Simulation summary

We ran RPBE//rev-vdW-DF2 on the dissociation of adsorbed HCOOH to adsorbed HCO and OH on the Ir(111) surface with CH2CHCH2 preadsorbed at a coverage of 2.9 nm⁻² (lateral cell area: 1.03 nm²) (remark: the reactant is unbound in this method, so this means little) and found that its forward barrier Ea,fwd, referenced to the adsorbed reactant is 0.79 eV. When the reaction N2O* → N2* + O* on Rh(111) precovered with 9.9 O per nm² (1.01 nm² cell) is calculated with RPBE//rev-vdW-DF2 (remark: the barrier may be far too high, as the path may not begin at the reactant's lowest pose; the layer rearranges into a higher form than its reference, and a lower one may exist; the search may have missed a lower arrangement of the layer; the reactant is unbound in this method, so this means little), the forward barrier Ea,fwd, referenced to the adsorbed reactant is 1.65 eV.